Calculated properties

Formula	Symmetry	System	Functional	Remark	Result
Co	Fm-3m	(001) surface, 8.7 Å film	LDA	-	density of states within about 0.2 eV of the Fermi level 1.278 states/eV per atom; spin polarisation near the Fermi level -71.67 %; largest spin moment on one atom 1.789 μB
BeFeCoSi	F-43m	(110) surface, 5.6 Å film	PBEsol	doubtful	density of states within about 0.2 eV of the Fermi level 1.029 states/eV per atom
sederholmite (NiSe)	-	(10-10) facet, 6.3 Å slab	LDA	doubtful	density of states within about 0.2 eV of the Fermi level 0.772 states/eV per atom
GeO2	-	(100) film, about 11 Å thick, with Se for the outermost O	PBEsol	doubtful	density of states within about 0.2 eV of the Fermi level 0.096 states/eV per atom
corundum-type V2O3	R-3c	(0001) surface, 9.6 Å film	AM05	-	density of states within about 0.2 eV of the Fermi level 0.581 states/eV per atom; spin polarisation near the Fermi level 52.29 %; largest spin moment on one atom 2.023 μB
(100) orthorhombic Co3Pd surface	Imm2, no. 44	7.7 Å slab	r²SCAN	-	density of states within about 0.2 eV of the Fermi level 0.733 states/eV per atom; spin polarisation near the Fermi level -73.88 %; largest spin moment on one atom 2.109 μB
(10-10) hexagonal Ru3Si2VZr3 surface	P-62m, no. 189	22.9 Å slab	r²SCAN	-	density of states within about 0.2 eV of the Fermi level 0.675 states/eV per atom
(0001) hcp K surface	-	15.6 Å slab	PBE+D3(BJ)	-	density of states within about 0.2 eV of the Fermi level 0.824 states/eV per atom
(311) cubic CoCu2 surface	Fm-3m, no. 225	8.2 Å slab	r²SCAN	-	density of states within about 0.2 eV of the Fermi level 0.537 states/eV per atom; spin polarisation near the Fermi level -37.94 %; largest spin moment on one atom 1.966 μB
(110) cubic Ra surface	Im-3m, no. 229	7.2 Å slab	r²SCAN	-	density of states within about 0.2 eV of the Fermi level 1.202 states/eV per atom
epsilon-FeSi-type NiSi	-	-	optB88-vdW	-	density of states within about 0.2 eV of the Fermi level 0.324 states/eV per atom
(11-20) rhombohedral AgAl surface	R-3m, no. 166	8.7 Å slab	PBE	-	density of states within about 0.2 eV of the Fermi level 0.412 states/eV per atom
(110) cubic Al2CoIr surface	Fm-3m, no. 225	6.2 Å slab	RPBE	-	density of states within about 0.2 eV of the Fermi level 0.726 states/eV per atom
(100) orthorhombic PdPtSi2 surface	Pmn21, no. 31	8.8 Å slab	AM05	-	density of states within about 0.2 eV of the Fermi level 0.378 states/eV per atom
Au2CuSn3	R-3c	(11-20) surface, 11.1 Å film	PBEsol	doubtful	density of states within about 0.2 eV of the Fermi level 0.474 states/eV per atom
1T-TiSe2	P-3m1	sheet, 4 layers	PBEsol	-	density of states within about 0.2 eV of the Fermi level 0.308 states/eV per atom
(11-20) Bh CoPt surface	P-6m2, no. 187	6.7 Å slab	PBEsol	-	density of states within about 0.2 eV of the Fermi level 1.364 states/eV per atom; spin polarisation near the Fermi level -70.64 %; largest spin moment on one atom 2.002 μB
(010) orthorhombic Ge2Pt surface	Pnnm, no. 58	6.2 Å slab	revPBE	-	density of states within about 0.2 eV of the Fermi level 0.494 states/eV per atom
(110) tetragonal C2HfZr surface	P4/mmm, no. 123	7.0 Å slab	PBE	-	density of states within about 0.2 eV of the Fermi level 0.195 states/eV per atom
TiSn2SSe5	Cm	sheet, 1 layer	LDA	-	density of states within about 0.2 eV of the Fermi level 0.243 states/eV per atom
(110) tetragonal AlNiRuTi surface	P4mm, no. 99	8.6 Å slab	PBE	-	density of states within about 0.2 eV of the Fermi level 0.484 states/eV per atom
NiAs-type CrTe	P63/mmc	(10-10) surface, 3.6 Å film	PBE	-	density of states within about 0.2 eV of the Fermi level 0.354 states/eV per atom; spin polarisation near the Fermi level 98.42 %; largest spin moment on one atom 3.483 μB
FeB	-	(001) film, about 8 Å thick, with Ni for the outermost Fe	PBEsol	-	density of states within about 0.2 eV of the Fermi level 0.692 states/eV per atom; spin polarisation near the Fermi level -37.79 %; largest spin moment on one atom 1.702 μB
rock-salt HfC	Fm-3m	(001) surface, 11.6 Å film	WC	-	density of states within about 0.2 eV of the Fermi level 0.148 states/eV per atom
zinc blende NNb	-	-	r²SCAN	-	density of states within about 0.2 eV of the Fermi level 0.655 states/eV per atom; mean Fermi velocity 3.833 10⁵ m/s
L12 AuCu3	-	-	r²SCAN	-	density of states within about 0.2 eV of the Fermi level 0.287 states/eV per atom; mean Fermi velocity 9.060 10⁵ m/s
monoclinic S2Se2SnZr	P2/m, no. 10	-	r2SCAN+rVV10	doubtful	density of states within about 0.2 eV of the Fermi level 0.093 states/eV per atom
(100) tetragonal Ag3Al surface	I4/mmm, no. 139	4.0 Å slab	PBEsol	doubtful: the k-mesh, or the interpolation on it, may be too coarse	density of states within about 0.2 eV of the Fermi level 0.384 states/eV per atom
(111) L12 Co3Ti surface	-	4.1 Å slab	PBE	doubtful	density of states within about 0.2 eV of the Fermi level 1.214 states/eV per atom; spin polarisation near the Fermi level -49.84 %; largest spin moment on one atom 1.235 μB
ZrGa2	Cmmm	-	PBEsol	-	density of states within about 0.2 eV of the Fermi level 0.348 states/eV per atom
(100) orthorhombic Al3CoNi2 surface	Cmmm, no. 65	8.1 Å slab	PBE	-	density of states within about 0.2 eV of the Fermi level 0.443 states/eV per atom
trigonal ISi2Y3	P-3m1, no. 164	-	PBE	-	density of states within about 0.2 eV of the Fermi level 0.314 states/eV per atom